Within RPBE-D3//r2SCAN+rVV10, AlMe2(OiPr) adsorbed on amorphous HfO2 with 6.7 F per nm² (coverage 0.84 per nm², intact) (remark: not checked against measurements; one small patch, and a learned potential made the glass; counts from the monomer, though the vapour can be largely dimers; the surface is metastable, as it has a lower form) is found to have an adsorption energy (negative if bound) of -2.31 eV.

PF3 adsorbed on Rh(111) precovered with 6.0 P per nm² (1.01 nm² cell) was studied in rev-vdW-DF2 (remark: this method missed its lab check on clean surfaces), where its adsorption energy E_ads (negative = bound) equals -1.62 eV and its change in E_ads with respect to the pristine surface (positive = less strongly bound) equals 0.19 eV.